Formula	Space group	Case	Functional	Result
Pd13Hg3(111) surface	Amm2	-	r2SCAN meta-GGA	H adsorption energy (r2SCAN) -0.72 eV; O adsorption energy (r2SCAN) 1.03 eV; difference in adsorption energies (H minus O) at the r²SCAN level -1.75 eV
Zr4CuGe(100) surface	P4/mcc	-	r2SCAN meta-GGA	electron work function 3.60 eV
Hf5TiN6	C2/m	slab: large	r2SCAN meta-GGA	H adsorption energy (r2SCAN) -0.70 eV; N adsorption energy (r2SCAN) -0.07 eV; difference in adsorption energies (H minus N) at the r²SCAN level -0.622 eV
Pb15BiTe16(110) surface	Im-3m	-	r2SCAN meta-GGA	surface energy γ 0.30 J/m²